product complex of the gas-phase reaction Hf(CH3O)3Cp + C6H5OH → Hf(OC6H5)(CH3O)2Cp + CH3OH, singlet; second reactant: a molecular model of a phenolic hydroxyl; surface modeled: an oxidised carbon mask, or a resist; ωB97X-D3(BJ); entropy relative to the separated reactants at 298 K and 1 bar -214.8 J/(mol K); net Hirshfeld charge on the first reactant moiety 0.13 e
gas-phase dissociative ionization e⁻ + Si(OH)2(OMe) → Si(OH)2 + OCH3⁺ (rearranged) + 2 e⁻; CCSD(T)//ωB97X-D3(BJ) (remark: not checked against measurements); thermochemical threshold at 0 K 10.01 eV